Crystal	Space group	Method	Result	expt.
2H-CSi	-	PET-OMAD-S (machine-learned potential)	elastic constant C44 157.2 GPa; Poisson's ratio (Hill average) 0.160; Vickers hardness (empirical estimate) 28.21 GPa; longitudinal speed of sound in a polycrystal 11.98 km/s; transverse speed of sound in a polycrystal 7.623 km/s; elastic Debye temperature 1145 K	CSi (3C, F-43m): Debye temperature = 1200 K (quoted as acoustic-phonon Debye temperature, approximate); CSi (6H, 15R and 3C mixture): Poisson's ratio = 0.165 (ceramic, commercial pressure-densified CSi-N, mixed polytypes, ultrasonic pulse-echo); CSi (phase not stated): longitudinal speed of sound = 11800 m/s (ceramic, 1.8% porosity), transverse speed of sound = 7.49 km/s; CSi (α, P63mc): Vickers hardness = 24 GPa (298 K, approximate value, micro Vickers indentation)
tetragonal Cu2MgTe4Ti	I-4	PET-MAD-S 1.6 (machine-learned potential)	elastic constant C44 15.46 GPa; Poisson's ratio (Hill average) 0.398; longitudinal speed of sound in a polycrystal 3.558 km/s; transverse speed of sound in a polycrystal 1.466 km/s; elastic Debye temperature 161.2 K	-